formula, method, remark, reaction enthalpy at 298 K [eV]
reaction MoCp(CO)2(NO)(g) + 17/18 O3(g) → Mo(s) + 5/6 CpH(g) + 2 CO2(g) + 5/6 CO(g) + NO(g), ωB97M(2) with measured sublimation enthalpies, the same calculation in ωB97M-V missed its lab check, -6.06